Calculated properties

formula  method  result
In<sub>x</sub>Ga<sub>1−x</sub>As (x = 0.625)–In<sub>0.4375</sub>Al<sub>0.5625</sub>As<sub>0.125</sub>P<sub>0.875</sub> heterointerface, coherently strained to (001)-oriented In<sub>0.375</sub>Al<sub>0.625</sub>As  HSE06 + SOC  conduction band offset E<sub>c</sub>(In<sub>0.4375</sub>Al<sub>0.5625</sub>As<sub>0.125</sub>P<sub>0.875</sub>) − E<sub>c</sub>(In<sub>0.625</sub>Ga<sub>0.375</sub>As) 0.661 eV; valence band offset E<sub>v</sub>(In<sub>0.625</sub>Ga<sub>0.375</sub>As) − E<sub>v</sub>(In<sub>0.4375</sub>Al<sub>0.5625</sub>As<sub>0.125</sub>P<sub>0.875</sub>) 0.617 eV; calculated band gap of In<sub>0.625</sub>Ga<sub>0.375</sub>As 0.557 eV; calculated band gap of In<sub>0.4375</sub>Al<sub>0.5625</sub>As<sub>0.125</sub>P<sub>0.875</sub> 1.83 eV
In<sub>x</sub>Ga<sub>1−x</sub>P (x = 0.5625)–AlAs heterointerface, coherently strained to (001)-oriented GaAs  HSE06 + SOC  conduction band offset E<sub>c</sub>(AlAs) − E<sub>c</sub>(In<sub>0.5625</sub>Ga<sub>0.4375</sub>P) 0.0176 eV; valence band offset E<sub>v</sub>(In<sub>0.5625</sub>Ga<sub>0.4375</sub>P) − E<sub>v</sub>(AlAs) 0.119 eV; calculated band gap of In<sub>0.5625</sub>Ga<sub>0.4375</sub>P 1.84 eV; calculated band gap of AlAs 1.97 eV